Calculated properties

1. Rb2LiNbS4 (space group Fddd): r2SCAN+rVV10 shear elastic modulus 9 GPa, Young's modulus of elasticity 23 GPa
2. Ni3P (space group I-4): r2SCAN+DMFT at 600 K with a fixed double counting DMFT magnetic-ion character of the band-edge states (lesser of the two edge values, 0 if there is no gap or a broad band defines it) 0.00 %